DFT-r2SCAN run on TaMoV2GeSi (Pm, monoclinic), with the lattice vectors of ZrTaV2GeSi finished: mean distance to the nearest neighbour = 2.591 Å, mean distance from the Mo site to its 5 nearest neighbours = 2.640 Å
DFT-r2SCAN run on C11b Ti2Pd, strained +2.25% in shear between [100] and [001] finished: mean distance to the nearest neighbour = 2.710 Å, shortest distance from Pd to its first shell of neighbours = 2.710 Å, longest distance from Pd to its first shell of neighbours = 2.760 Å
DFT-PBEsol run on Cu2HgGeSeTe3 (Cm, monoclinic), with the lattice vectors of Cu2HgGeSTe3 finished: mean distance to the nearest neighbour = 2.462 Å, mean distance from the Se site to its 3 nearest neighbours = 2.376 Å
DFT-PBEsol run on Fe4CoGa5 (P4/mmm, tetragonal), +2% biaxial strain parallel to (001), zero out-of-plane strain finished: mean distance to the nearest neighbour = 2.500 Å, shortest distance from Co to its first shell of neighbours = 2.503 Å, longest distance from Co to its first shell of neighbours = 2.503 Å
DFT-PBEsol run on Cu2SnS3 (P-3m1), on the lattice of Cd2SnS3 finished: mean distance to the nearest neighbour = 2.489 Å, mean distance from the Cu site to its 6 nearest neighbours = 2.383 Å
DFT-r2SCAN run on Zr3NiGe2Si2 (Pmm2, orthorhombic), with the lattice vectors of Ti3NiGe2Si2 finished: mean distance to the nearest neighbour = 2.465 Å, mean distance from the Zr site to its first shell of neighbours = 2.816 Å
DFT-PBEsol run on zircon GdVO4, +1.5% biaxial strain parallel to (100), zero out-of-plane strain finished: mean distance to the nearest neighbour = 1.822 Å, shortest distance from Gd to its first shell of neighbours = 2.336 Å, longest distance from Gd to its first shell of neighbours = 2.484 Å
DFT-HSE06 run on AgAuSiSSe2 (P21, monoclinic) finished: mean distance to the nearest neighbour = 2.297 Å, lattice constant a = 7.650 Å, lattice constant b = 5.925 Å, lattice constant c = 8.184 Å, β of the conventional cell = 113.2 °, mean distance from the Au site to its 4 nearest neighbours = 2.709 Å
DFT-r2SCAN run on Mg2Cd6S5Se3 (P3m1), on the lattice of Mg2Zn6S5Se3 finished: mean distance to the nearest neighbour = 2.383 Å, mean distance from the Cd site to its 4 nearest neighbours = 2.434 Å
rev-vdW-DF2 run on HoSBr (Pmmn, orthorhombic), with the lattice vectors of HoSI finished: mean distance to the nearest neighbour = 2.760 Å, mean distance from the Br site to its 2 nearest neighbours = 2.836 Å
DFT-r2SCAN run on Nb3InO9 (P6mm, hexagonal), with the lattice vectors of W3InO9 finished: mean distance to the nearest neighbour = 1.960 Å, mean distance from the Nb site to its 6 nearest neighbours = 1.956 Å
DFT-PBEsol run on LiSnNO (Pmmn, orthorhombic), with the lattice vectors of LiTiNO finished: mean distance to the nearest neighbour = 2.009 Å, mean distance from the Sn site to its 6 nearest neighbours = 2.087 Å
DFT-r2SCAN run on Hf3Pt4 (I4/mmm), on the lattice of Ta3Pt4 finished: mean distance to the nearest neighbour = 2.688 Å, mean distance from the Hf site to its first shell of neighbours = 2.954 Å
DFT-PBEsol run on CoIrAl (F-43m, cubic), spin spiral with a rotation angle of 120° finished: mean distance to the nearest neighbour = 2.469 Å
DFT-PBEsol run on VTi2Si2C5 (P3m1), +3% biaxial strain in the (11-20) plane, other dimensions held finished: mean distance to the nearest neighbour = 1.959 Å, shortest distance from V to its first shell of neighbours = 1.970 Å, longest distance from V to its first shell of neighbours = 1.996 Å
DFT-r2SCAN run on Ni2Mo3O8 (P63mc, hexagonal), +2% [0001] uniaxial strain, lateral dimensions fixed (remark: doubtful: a label or description may not fit the structure that was computed) finished: mean distance to the nearest neighbour = 1.964 Å, shortest distance from Mo to its first shell of neighbours = 2.005 Å, longest distance from Mo to its first shell of neighbours = 2.073 Å